We ran r2SCAN+rVV10 on the reaction Ti-O + NH3 → Ti-NH2 + H-O of one molecule with one Ti-O bond in amorphous TiO2 (at one 1.78 Å bond picked for a low transition state, with the attacked Ti bonded to 5 O, and the leaving O to 2 Ti at an angle of 131° to the bond, in the product) (remark: a learned potential made the glass; other bonds change too; the attacked bond doesn't fully break) and found that its d(Ti–O) between the attacked and leaving atoms is 1.97 angstrom, its distance between the attacked Ti and the N of the molecule is 2.02 angstrom, its distance between the attacking molecule's nitrogen and the transferring hydrogen is 3.55 angstrom and its distance between the leaving O and the transferred H is 1.00 angstrom. We ran r2SCAN+rVV10 on the reaction Ti-O + H2O → Ti-OH + H-O of one molecule with one Ti-O bond in vitreous TiSi2O6 (at one 1.81 Å bond picked as typical, with the attacked Ti bonded to 4 O, and the leaving O to 1 Si and 1 Ti at an angle of 155° to the bond, in the product) (remark: a learned potential made the glass; the attacked bond doesn't fully break) and found that its d(Ti–O) between the attacked and leaving atoms is 2.22 angstrom, its distance between the attacked Ti and the O of the molecule is 1.87 angstrom, its distance between the attacking molecule's oxygen and the transferring hydrogen is 1.81 angstrom and its distance between the leaving O and the transferred H is 0.99 angstrom. We ran r2SCAN+rVV10 on the reaction Ti-O + H2O → Ti-OH + H-O of one molecule with one Ti-O bond in amorphous SrTiO3 (at one 1.8 Å bond picked for a low transition state, with the attacked Ti bonded to 5 O, and the leaving O to 1 Ti and 3 Sr at angles of 100°, 100° and 106° to the bond, at the transition state) (remark: a learned potential made the glass; other bonds change too; the attacked bond doesn't fully break; a higher saddle may lie on the way) and found that its d(Ti–O) between the attacked and leaving atoms is 2.03 angstrom, its distance between the attacked Ti and the O of the molecule is 2.33 angstrom, its distance between the attacking molecule's oxygen and the transferring hydrogen is 1.81 angstrom and its distance between the leaving O and the transferred H is 0.98 angstrom.